First-principles data

r2SCAN+U run on BiMnGeO5(110) slab [C2/c, monoclinic], terminated by O over GeO finished: specific surface energy = 0.86 J/m²
r2SCAN+rVV10 run on C24H20BNa [I-42m], (100) surface, ending in 2 H over 2 H, 2 C, 2 H, 2 C, 2 C and 2 C finished: specific surface energy = 0.11 J/m²
r2SCAN+rVV10 run on Mg2Cd3TeS4(001) slab [I-4m2, tetragonal], terminated by a half layer of Te over Cd finished: specific surface energy = 0.76 J/m²
r2SCAN+rVV10 run on Rb4CdBr6(10-11) slab [R-3c, rhombohedral], terminated by a half layer of Cd over Br finished: specific surface energy = 0.36 J/m²
r2SCAN run on YSi(0110) slab [P2_1/m, monoclinic], terminated by Si over Y finished: specific surface energy = 1.16 J/m²
r2SCAN+rVV10 run on Sr3Au4Sb2(31-3) slab [C2/m, monoclinic], terminated by Sr3Au4Sb2 over Sr3Au4Sb2 finished: specific surface energy = 0.91 J/m²
r2SCAN+rVV10 run on PbSe2(101) slab [I4/mcm, tetragonal], terminated by a half layer of Pb over Se finished: specific surface energy = 0.48 J/m²
r2SCAN run on Tb2Al3Si2(11-2) slab [C2/m, monoclinic], terminated by Si over Tb2Al3 finished: specific surface energy = 1.13 J/m²
r2SCAN run on CuGa2O(SeO3)3(001) slab [Pmna, orthorhombic], terminated by O over Se finished: specific surface energy = 0.10 J/m²
r2SCAN run on Ti5NbC5(010) slab [C2/m, monoclinic], terminated by Ti5NbC5 over Ti5NbC5 finished: specific surface energy = 1.74 J/m²
r2SCAN run on Zn4B6O12Se(100) slab [I-43m, cubic], terminated by a half layer of B over 2 Zn finished: specific surface energy = 1.69 J/m²
r2SCAN run on Na2TiF6(10-10) slab [P321, trigonal], terminated by F over F finished: specific surface energy = 0.41 J/m²
r2SCAN+rVV10 run on Cs2Nb3O5Cl7(100) slab [C2/c, monoclinic], terminated by Cs over 3 Cl finished: specific surface energy = 0.19 J/m²
r2SCAN run on GaNbO4 [C2/m], (100) surface, ending in O over Nb finished: specific surface energy = 1.14 J/m²
r2SCAN+U run on InVF4 [C2/c], (31-1) surface, ending in F over F and F finished: specific surface energy = 0.44 J/m²
r2SCAN+rVV10 run on Ti3Te4(20-1) slab [C2/m, monoclinic], terminated by Te over Te and Ti finished: specific surface energy = 0.38 J/m²
r2SCAN+rVV10 run on TbZrSb [I4/mmm], (001) surface, ending in Tb over Sb finished: specific surface energy = 1.06 J/m²
r2SCAN run on YRuO4(001) slab [P2_1/c, monoclinic], terminated by O over Y finished: specific surface energy = 1.24 J/m²
r2SCAN+U run on ZrVO4 [C2/m], (010) surface, ending in ZrVO4 over ZrVO4 finished: specific surface energy = 0.99 J/m²
r2SCAN run on YCuAs2(001) slab [P4/nmm, tetragonal], terminated by a half layer of As over Y finished: specific surface energy = 1.04 J/m²
r2SCAN+rVV10 run on Cs2TaCl6(110) slab [Fm-3m, cubic], terminated by 2 Cl over Cs2TaCl2 finished: specific surface energy = 0.21 J/m²
r2SCAN run on LaMg4Co(100) slab [Pmma, orthorhombic], terminated by a half layer of LaMgCo over Mg finished: specific surface energy = 0.84 J/m²
r2SCAN run on Ir2B3(10-11) slab [P6_3/mmc, hexagonal], terminated by B over B and IrB finished: specific surface energy = 1.89 J/m²
r2SCAN run on LuMoO4Br(01-1) slab [P-1, triclinic], terminated by O over Br and Lu finished: specific surface energy = 0.45 J/m²